We ran HSE06 hybrid DFT on Ca2Ag3Ga (Cm) and found that its V/N is 23.2 Å^3/atom.
We ran DFT (PBEsol) on In2AlAsSb2 (Imm2) and found that its highest zone-center phonon frequency of the computed cell is 311.8 1/cm.
We ran r2SCAN+SOC on SnPbSi (No. 164) and found that its E<sub>form</sub> is 0.34 eV per atom.
When ordered In<sub>0.2</sub>Al<sub>0.8</sub>P (No. 8) is calculated with r2SCAN meta-GGA, the V/N is 21.5 Å^3/atom.
When Mn2Ga2Ge (P-3m1) is calculated with HSE06 hybrid DFT (remark: doubtful), the frequency of the lowest Γ-point optical mode (negative values denote imaginary frequencies) is 89.66 1/cm.
We ran MACE-MPA-0+D3(BJ) (machine-learned potential) on Mg2CdZnO4 (P4mm) and found that its V/N is 10.7 Å^3/atom.
We ran r2SCAN meta-GGA on AgCdAlTe<sub>3</sub> (No. 8) (remark: without LO-TO splitting) and found that its highest phonon wavenumber at q = 0 (without LO–TO splitting) is 327 1/cm.
When Ta<sub>3</sub>ZrW<sub>2</sub> (No. 123) (+2% [001] uniaxial strain) is calculated with r2SCAN meta-GGA, the V/N is 18.1 Å^3/atom.
When ordered Ta<sub>0.5</sub>Nb<sub>0.5</sub>Ru<sub>2</sub>Rh (No. 123) is calculated with HSE06 hybrid DFT, the computed electronic band gap is 0.00 eV.
We ran DFT-LDA on Ca<sub>2</sub>MgPAs (No. 36) ((010)-plane biaxial strain: +2.4%) and found that its V/N is 23.8 Å^3/atom.
When GaN<sub>4</sub> (No. 2) is calculated with DFT (PBEsol) (remark: doubtful: a reported test of magnetic order or of stability may not show what is said of it), the highest zone-center phonon frequency of the computed cell is 1821 1/cm.
When Sn<sub>3</sub>Ge<sub>4</sub>C (No. 156) (pressure: 3 GPa) is calculated with r2SCAN meta-GGA, the computed electronic band gap is 0.00 eV.